Zr2VW [R-3m] by r2SCAN → polycrystalline transverse sound velocity 2.112 km s⁻¹, Debye temperature derived from elastic moduli 265.9 K
HfZr$_{2}$Ir$_{6}$Pt$_{3}$ [#12] by SevenNet-0 (machine-learned potential) → polycrystalline transverse sound velocity 1.746 km s⁻¹, Debye temperature derived from elastic moduli 233.5 K
Hf2NiAl [Pmm2] by HSE06 → polycrystalline transverse sound velocity 2.054 km s⁻¹, Debye temperature derived from elastic moduli 263.8 K
AgIn$_{2}$Au [#107] by PBEsol → polycrystalline transverse sound velocity 1.175 km s⁻¹, Debye temperature derived from elastic moduli 143.2 K
Ge$_{2}$SnTe$_{3}$S [#8] by PET-OMAD-S (machine-learned potential) → polycrystalline transverse sound velocity 1.560 km s⁻¹, Debye temperature derived from elastic moduli 172.0 K
Ca$_{3}$Nb$_{2}$O$_{8}$ [#12] by PBEsol → polycrystalline transverse sound velocity 3.235 km s⁻¹, Debye temperature derived from elastic moduli 438.9 K
Ba2Ga4Te5Se3 [Pm] by PET-OMat-S (machine-learned potential) → polycrystalline transverse sound velocity 1.546 km s⁻¹, Debye temperature derived from elastic moduli 157.1 K
Li$_{2}$CaMgBrCl$_{5}$ [#1] by PET-MAD-S 1.6+D3(BJ) (machine-learned potential) → polycrystalline transverse sound velocity 2.595 km s⁻¹, Debye temperature derived from elastic moduli 308.1 K
MgAl2HfN4 [P2/m] by PBEsol → polycrystalline transverse sound velocity 4.934 km s⁻¹, Debye temperature derived from elastic moduli 763.0 K
Al$_{3}$Ga$_{3}$P$_{4}$As$_{2}$ [#156] by r2SCAN → polycrystalline transverse sound velocity 3.758 km s⁻¹, Debye temperature derived from elastic moduli 448.7 K
Pb3CdSe4 [C2/m] by LDA → polycrystalline transverse sound velocity 1.805 km s⁻¹, Debye temperature derived from elastic moduli 203.4 K
La$_{3}$YSb$_{2}$Se$_{2}$ [#6] by PET-OMat-S (machine-learned potential) → polycrystalline transverse sound velocity 2.216 km s⁻¹, Debye temperature derived from elastic moduli 235.5 K
SnSi3O8 [Pmmm] by PBEsol → polycrystalline transverse sound velocity 5.484 km s⁻¹, Debye temperature derived from elastic moduli 872.8 K
Cd$_{6}$Te$_{5}$Se [#8] by bond-order (force field) → polycrystalline transverse sound velocity 1.703 km s⁻¹, Debye temperature derived from elastic moduli 177.0 K
CsAuZnTe$_{2}$ [#67] by PBEsol → polycrystalline transverse sound velocity 0.876 km s⁻¹, Debye temperature derived from elastic moduli 91.45 K
MgFeO$_{2}$ [#141] by PBEsol → polycrystalline transverse sound velocity 4.021 km s⁻¹, Debye temperature derived from elastic moduli 632.6 K
HfSnGe$_{2}$O$_{8}$ [#65] by r2SCAN → polycrystalline transverse sound velocity 4.080 km s⁻¹, Debye temperature derived from elastic moduli 612.0 K
Ir$_{5}$Co$_{3}$ [#123] by PBEsol → polycrystalline transverse sound velocity 3.275 km s⁻¹, Debye temperature derived from elastic moduli 464.0 K
Ta$_{5}$MoPt$_{2}$ [#115] by EAM (force field) → polycrystalline transverse sound velocity 1.943 km s⁻¹, Debye temperature derived from elastic moduli 250.0 K
B$_{5}$N$_{2}$P$_{2}$As [#119] by BEEF-vdW → polycrystalline transverse sound velocity 6.802 km s⁻¹, Debye temperature derived from elastic moduli 1041 K
Mo$_{2}$Co$_{3}$Ag [#187] by PBEsol → polycrystalline transverse sound velocity 2.588 km s⁻¹, Debye temperature derived from elastic moduli 368.4 K
In$_{2}$Al$_{3}$P$_{4}$Sb [#160] by PBEsol → polycrystalline transverse sound velocity 3.044 km s⁻¹, Debye temperature derived from elastic moduli 350.1 K
MgCu$_{2}$SiTe$_{3}$Se [#8] by HISS+SOC → polycrystalline transverse sound velocity 2.177 km s⁻¹, Debye temperature derived from elastic moduli 243.6 K
K$_{5}$AuIBr$_{3}$ [#8] by PET-OMAD-S (machine-learned potential) → polycrystalline transverse sound velocity 1.371 km s⁻¹, Debye temperature derived from elastic moduli 136.4 K